Calculated properties

Nb-Ni compound Nb$_{2}$Ni$_{3}$ [I4/mmm, #139] / r²SCAN / cell volume per atom: 13.5 Å^3/atom
Pd-Ni-Au compound Pd$_{9}$Ni$_{2}$Au [P4/mmm, #123] / PBEsol+SOC / magnetic moment per atom: 0.28 μ_B/atom
Ge4SPoTe2 [Fmm2], +0.8% biaxial strain in the (001) plane / PET-MAD-S 1.6 (machine-learned potential) / cell volume per atom: 27.5 Å^3/atom
Ni3Cu2Co2 [C2/m] / MACE-MPA-0 (machine-learned potential) (remark: without LO-TO splitting) / highest Γ-point phonon frequency: 256 cm⁻¹
Pd-Ni compound Pd$_{2}$Ni [P$\bar{3}$m1, #164] / vdW-DF2 / cell volume per atom: 15.6 Å^3/atom
Ca-La-Mg-Cu compound CaLaMg$_{4}$Cu$_{4}$ [P$\bar{1}$, #2] / HSE / near-Fermi-level density of states (DOS, window half-width ≈ 0.2 eV): 0.443 states/eV per atom
Mg-La-Rh compound Mg$_{2}$LaRh [Cmcm, #63] / GGA-PBEsol / theoretical band gap: 0.00 eV
Al5N4As [R-3m] / GGA-PBEsol (remark: without LO-TO splitting) / highest Γ-point phonon frequency: 802 cm⁻¹